We ran HSE06 + spin-orbit coupling on HfSiSe (P4/nmm) and found that its undoped carriers of each sign (300 K) is 6.2e+20 per cm³, its undoped carriers of each sign (600 K) is 6.5e+20 per cm³ and its undoped carriers of each sign (900 K) is 7.1e+20 per cm³.
We ran r2SCAN+U on the nickel manganese oxide Ni2Mn3O8 (C2/m) (300 K) and found that its cubic forces at classical thermal displacements percent of harmonic is 14, its four phonon percent of heat carrying phonons scattering is 3 and its tunnelling percent of conductivity is 1.
When CsCrP2O7 (P21/c) (at 300 K) is calculated with r2SCAN+U, the lattice thermal conductivity within one 100 nm grain (a) is 1.4 W/(m K), the lattice thermal conductivity within one 100 nm grain (b) is 1.3 W/(m K) and the lattice thermal conductivity within one 100 nm grain (c) is 1.6 W/(m K).
When electrons as charge carriers in Ca2(Se2O5)(SeO3) (P-1) is calculated with HSE06 + spin-orbit coupling, the highest power factor over relaxation time (300 K) is 10 ×10¹⁰ W/(m K² s), the highest power factor over relaxation time (600 K) is 16 ×10¹⁰ W/(m K² s) and the highest power factor over relaxation time (900 K) is 15 ×10¹⁰ W/(m K² s).
When electrons as charge carriers in SrSnGeO5 (C2/c) is calculated with r2SCAN + spin-orbit coupling, the Seebeck coefficient at 600 K (doping 1e+18 per cm³) is -449 μV/K, the Seebeck coefficient at 600 K (doping 1e+19 per cm³) is -256 μV/K and the Seebeck coefficient at 600 K (doping 1e+20 per cm³) is -95 μV/K.
When hole-type charge carriers in AgVTeO6 (P-31c) is calculated with HSE06 + spin-orbit coupling, the Seebeck coefficient at 600 K (doping 1e+18 per cm³) is 732 μV/K, the Seebeck coefficient at 600 K (doping 1e+19 per cm³) is 534 μV/K, the Seebeck coefficient at 600 K (doping 1e+20 per cm³) is 337 μV/K and the Seebeck coefficient at 600 K (doping 1e+21 per cm³) is 155 μV/K.
We ran r2SCAN + spin-orbit coupling on hole-type charge carriers in Al2SiS (I-42d) and found that its Seebeck coefficient at 300 K (doping 1e+18 per cm³) is 603 μV/K, its Seebeck coefficient at 300 K (doping 1e+19 per cm³) is 406 μV/K, its Seebeck coefficient at 300 K (doping 1e+20 per cm³) is 224 μV/K and its Seebeck coefficient at 300 K (doping 1e+21 per cm³) is 112 μV/K.
When ordered In0.25Ga0.75Se (P63mc) (600 K) is calculated with r2SCAN+rVV10, the lattice thermal conductivity (a) is 7.4 W/(m K), the lattice thermal conductivity (b) is 7.4 W/(m K) and the lattice thermal conductivity (c) is 0.36 W/(m K).